First-principles data

GaAlCO (P3m1), at 15 GPa; PBEsol (remark: doubtful: the average over energy may be far from the value at the Fermi level itself, and can even change the other way); density of states N(E) averaged over approximately E_F ± 0.2 eV: 0.108 states/eV per atom
Hf3N2O3 (Cmcm), -0.75% uniaxial strain along [100]; r²SCAN; direction-averaged hole mass m_h (harmonic mean): 0.920 m0; total energy per atom referenced to zero strain: 0.590 meV atom⁻¹; uniaxial tensile stress (negative in compression): -1.813 GPa
GaBAs2 (#160); HSEsol; theoretical min. direct gap: 1.058 eV
PZT 50/50 (Pb2ZrTiO6) (#160); PBEsol; relative total energy (P4/mmm phase taken as zero): -35.48 meV atom⁻¹
In2Al3As5 (#160), ε_biax = -4.5% in the (0001) plane; PBEsol; volume: 23.4 Å3/atom
ScAlN2 (#141); PBE; formation energy from the elements: -1.43 eV atom⁻¹
CdZnSSe (P3m1), -1.5% biaxial strain in the (11-20) plane; Stillinger-Weber (force field); volume: 23.1 Å3/atom
ZrTi3O8 (#21), -1% uniaxial strain parallel to [001]; GFN1-xTB (tight binding); volume: 10.8 Å3/atom
ZrSnSe2Te2, atomically thin sheet; r²SCAN (remark: doubtful); vacuum work function: 5.34 eV
smithsonite (zinc carbonate) (#167); HSE06@PBE; theoretical bandgap energy: 5.84 eV
LaScB2O6 (#148); vdW-DF-C09 (remark: doubtful); direction-averaged hole mass m_h (harmonic mean): 1.792 m0
sodalite-type magnesium oxide, ε_biax = -3% in the (001) plane, all other strains zero; rigid-ion Morse (force field); total energy per atom referenced to zero strain: 20.16 meV atom⁻¹; mean in-plane normal stress in the tension-positive convention: -7.675 GPa